DFT results

[r2SCAN] Mg2Ga8Al (P4/mmm): gallium 4s density of states at the Fermi energy per eV per gallium atom = 0.12, gallium 4p density of states at the Fermi energy per eV per gallium atom = 0.28, aluminum 3p density of states at the Fermi energy per eV per aluminum atom = 0.19
[r2SCAN] PdZnAl (I4mm): palladium 4d density of states at the Fermi energy per eV per palladium atom = 0.13, zinc 3d density of states at the Fermi energy per eV per zinc atom = 0.009, aluminum 3p density of states at the Fermi energy per eV per aluminum atom = 0.31
[r2SCAN] Sc2FeCuC (P4/mmm): scandium 3d density of states at the Fermi energy per eV per scandium atom = 0.38, iron 3d density of states at the Fermi energy per eV per iron atom = 0.29, copper 3d density of states at the Fermi energy per eV per copper atom = 0.065, carbon 2p density of states at the Fermi energy per eV per carbon atom = 0.039
[r2SCAN] ScCoRh2C (P4/mmm): scandium 3d density of states at the Fermi energy per eV per scandium atom = 0.046, cobalt 3d density of states at the Fermi energy per eV per cobalt atom = 0.44, rhodium 4d density of states at the Fermi energy per eV per rhodium atom = 0.35, carbon 2p density of states at the Fermi energy per eV per carbon atom = 0.095